Computed values

Si₀.₅Ge₀.₅(100)-(2×1):H (one H per dimer atom), etch step (*Ge)2(*SiH)Ge• + FNO(g) → (*Ge)2(*SiH)GeF + NO(g) (the dangling bond taking F from FNO), computational cell spanning 1.22 nm² in the surface plane by r2SCAN+rVV10 (remark: one random arrangement of the alloy) -> Ge–F distance of the newly created bond at the product geometry 1.77 Å
Ge(100)-(2×1) passivated with one Cl per dimer atom (two per dimer), etch step (*Ge)2(*GeCl)GeCl + F(g) → (*Ge)2GeClF + *GeCl• (F• breaking the Ge-Ge dimer bond), simulation cell with a 1.28 nm² cross-section parallel to the surface by r2SCAN+rVV10 -> equilibrium length of the newly formed Ge-F bond in the optimized product structure 1.76 Å